DFT results

Formula; Symmetry; Method; Absorption cross section per unit volume of a small sphere in water from 400 to 700 nm [μm²/μm³]; Absorption cross section per unit volume of a small sphere in water from 700 to 1350 nm [μm²/μm³]
tetragonal Ca2In5Ga; I4/mmm, No. 139; DFT (r2SCAN); 9.5; 1.8